At the DFT (r2SCAN) level, the (11-20) surface of hexagonal Na<sub>2</sub>AgAuTe<sub>2</sub> in P-6m2 (t<sub>film</sub> = 7.0 Å) shows an ionisation energy of 5.21 eV. According to hybrid DFT (HSE06), an atomically thin sheet of trigonal Fe<sub>2</sub>Ga<sub>2</sub>S<sub>5</sub> in P-3m1 (1L) (remark: not the ground state) has an ionisation energy of 5.02 eV.